reactant complex of the gas-phase silylation Ni(tmeda)Cl2 + SiH2Cl2 → Ni(SiHCl2)(tmeda)Cl + HCl, triplet; tmeda: tetramethylethylenediamine | ωB97M-V//ωB97X-D3(BJ) (remark: not checked against measurements) | relative enthalpy ΔH at 298 K (isolated reactants taken as zero): -25.6 kJ mol⁻¹
product complex formed when TaBr5 exchanges ligands with Al(N(CH3)2)3 in the gas phase, giving Ta(N(CH3)2)Br4 and Al(N(CH3)2)2Br, singlet | r2SCAN-D4//ωB97X-D3(BJ) (remark: not checked against measurements) | relative enthalpy ΔH at 298 K (isolated reactants taken as zero): -192.4 kJ mol⁻¹
reactant complex of the gas-phase ligand exchange Rh(CH2CHCH2)3 + Al(N(CH3)2)3 → Rh(CH2CHCH2)2(N(CH3)2) + Al(CH2CHCH2)(N(CH3)2)2, singlet | r2SCAN-D4//ωB97X-D3(BJ) (remark: not checked against measurements) | relative enthalpy ΔH at 298 K (isolated reactants taken as zero): -30.0 kJ mol⁻¹
product complex for the gas-phase silylation reaction MoI4 + Si2H6 → Mo(SiH3)I3 + SiH3I, triplet | PBE0-D3(BJ)//ωB97X-D3(BJ) (remark: not checked against measurements) | relative enthalpy ΔH at 298 K (isolated reactants taken as zero): 0.4 kJ mol⁻¹
the product complex of the gas-phase ligand exchange Mo(CH3)Cl4 + Al(CH3)3 → Mo(CH3)2Cl3 + Al(CH3)2Cl, doublet | PW6B95-D3(BJ)//ωB97X-D3(BJ) (remark: not checked against measurements) | relative enthalpy ΔH at 298 K (isolated reactants taken as zero): -155.9 kJ mol⁻¹
reactant-side complex on the gas-phase pathway from WCl5 + Si(NH2)(OSiH3)3 to W(NHSi(OSiH3)3)Cl4 + HCl, doublet; second reactant: a molecular model of an amino group on oxide; surface modeled: silicon oxynitride | PW6B95-D3(BJ)//ωB97X-D3(BJ) (remark: not checked against measurements; strong spin-orbit coupling is left out) | relative enthalpy ΔH at 298 K (isolated reactants taken as zero): -121.9 kJ mol⁻¹
reactant complex of the gas-phase protolysis Co(tmeda)Cl2 + (CH3)2NNH2 → Co(CH3N(CH3)NH)(tmeda)Cl + HCl, quartet; tmeda: tetramethylethylenediamine | r2SCAN-D4//ωB97X-D3(BJ) (remark: not checked against measurements) | relative enthalpy ΔH at 298 K (isolated reactants taken as zero): -60.6 kJ mol⁻¹
the reactant complex of the gas-phase protolysis SiF4 + (CH3)3CNH2 → SiF3NHC(CH3)3 + HF, singlet | ωB97M-V//ωB97X-D3(BJ) (remark: not checked against measurements) | relative enthalpy ΔH at 298 K (isolated reactants taken as zero): -42.7 kJ mol⁻¹
the product complex of the gas-phase protolysis Si(NH2)(OCH3)3 + NH3 → Si(NH2)2(OCH3)2 + CH3OH, singlet | PBE0-D3(BJ)//ωB97X-D3(BJ) (remark: not checked against measurements) | relative enthalpy ΔH at 298 K (isolated reactants taken as zero): 11.5 kJ mol⁻¹
the reactant complex of the gas-phase abstraction Pt(MeCp)(CH3)3 + Br → Pt(cyclo[C(CH2)CHCHCHCH])(CH3)3 + HBr, doublet | PW6B95-D3(BJ)//ωB97X-D3(BJ) (remark: not checked against measurements) | relative enthalpy ΔH at 298 K (isolated reactants taken as zero): -72.1 kJ mol⁻¹
the reactant complex of the gas-phase ligand exchange RuCl2(CO)3 + Al(CH3)3 → Ru(CH3)Cl(CO)3 + Al(CH3)2Cl, singlet | PBE0-D3(BJ)//ωB97X-D3(BJ) (remark: not checked against measurements) | relative enthalpy ΔH at 298 K (isolated reactants taken as zero): -51.2 kJ mol⁻¹
product complex of the gas-phase ligand exchange MoH2(EtCp)2 + SiH2Cl2 → MoH(EtCp)2Cl + SiH3Cl, singlet | PBE0-D3(BJ)//ωB97X-D3(BJ) (remark: not checked against measurements) | relative enthalpy ΔH at 298 K (isolated reactants taken as zero): 1.5 kJ mol⁻¹